When Mn substituting for Mg (3-fold site) in Mg3BN3 (P63/mmc) (1 in 24) is calculated with HSE06 (remark: doubtful), the theoretical largest gap near EF is 1.230 eV.
When Cd3AsCl2Br (Pm, no. 6) is calculated with HISS, the theoretical largest gap near EF is 2.006 eV and the theoretical energy of the lowest unoccupied state relative to the highest occupied state is 2.006 eV.
We ran PBEsol on tellurium at the phosphorus position (TeP) (site 3 of 4) in Hf4Ni3P8 (P-4m2, no. 115) (6.25% Te) and found that its electronic density of states near the Fermi level (within about 0.4 eV) is 0.428 states/eV per atom.
We ran PBEsol on KNa3H4 (Pm-3m) and found that its Debye temperature (elastic) is 437.1 K.
When NaBa4B3N6 (Im-3m, no. 229) is calculated with optB86b-vdW, the theoretical largest gap near EF is 2.120 eV and the theoretical energy of the lowest unoccupied state relative to the highest occupied state is 2.120 eV.
When the Ti2RuNiSb2 (110) surface (I-42d, no. 122) (10.6 Å film) is calculated with PBEsol, the VBM depth below vacuum is 4.28 eV.
When CaMgAu2 (P4/mmm, no. 123) is calculated with rVV10 (remark: doubtful: it includes the strain energy of another functional's geometry), the ΔEf is -0.73 eV atom⁻¹.
When Rb2RhF6 (P-3m1, no. 164) is calculated with HSE06, the theoretical energy of the lowest unoccupied state relative to the highest occupied state is 2.228 eV and the largest on-site spin moment is 0.699 μ_B.
When HfZr2S2Te4 (Cm, no. 8) is calculated with optB88-vdW (remark: doubtful: it includes the strain energy of another functional's geometry), the ΔEf is -1.27 eV atom⁻¹.
We ran rVV10 on alpha-MoGe2 and found that its electronic density of states near the Fermi level (within about 0.4 eV) is 0.162 states/eV per atom.
We ran PBEsol on CaNbO3 (R3c, no. 161) and found that its electronic density of states near the Fermi level (within about 0.4 eV) is 0.332 states/eV per atom.
When a neutral Al vacancy (site 3 of 4) in IrCu2Al9 (P4/mmm) (48-atom cell) is calculated with r2SCAN+SOC, the electronic density of states near the Fermi level (within about 0.4 eV) is 0.331 states/eV per atom.